monoclinic ordered Cs₀.₅Rb₀.₅BiS₂ [C2, #5], (1 0 0) facet, thickness t = 7.8 Å by PET-MAD-S 1.6 (machine-learned potential) -> surface energy 0.18 J/m²
tetragonal Ir2 Ta1 Zr1 [P4/mmm, #123] by rMS-RPBEl -> density of states within about 0.4 eV of the Fermi level 0.708 states/eV per atom
NbMoRuC [P-6m2], (11-20) surface, 7.5 Å film by DFT (r2SCAN) -> density of states within about 0.2 eV of the Fermi level 0.670 states/eV per atom
rhombohedral ordered Mg₀.₅Zn₀.₅Al₂O₄ [R3m, #160], F atom occupying an O lattice site (next to 2 Al, 1 Mg and 1 Zn), on 1 of 16 sublattice sites by hybrid DFT (HSE06) -> computed widest gap near the Fermi level 4.509 eV, computed gap between filled and empty levels 0.000 eV
Pb3Sn2S3Se2 [I4mm], (110) surface, 11.8 Å film by hybrid DFT (HSE06) -> ionization potential 4.67 eV
trigonal C1 Cr1 N3 W3 [P3m1, #156], neutral N self-interstitial, 32-atom simulation cell, with respect to the elemental phases by hybrid DFT (HSE06) (remark: doubtful: it includes the strain energy of another functional's geometry) -> defect formation energy 2.68 eV
CaPbS2 [P4/mmm] by hybrid DFT (HSE06) -> computed band gap 1.09 eV
Br1 H1 I1 Y1, free-standing 2D crystal by vdW-DF2 (remark: doubtful) -> electron affinity 2.95 eV